Calculated properties

Compound & Space group & Theory & Result \\
\hline
Li3V(PO4)2 & P-1 & r2SCAN+U & hole mass (at 4° from [1−10]) 14 m_e \\
potassium silver titanium bromide KAgTiBr$_{6}$ & P$\bar{3}$1c & r2SCAN+rVV10 & hole mass (in the ab plane) 5.6 m_e; hole mass (along c) 18 m_e \\